{"compound": "Ca2LaY5Te8", "space_group": "R-3m, rhombohedral", "method": "r2SCAN+rVV10, from the optical spectrum", "free-carrier plasma frequency ω_p [eV]": 2.77}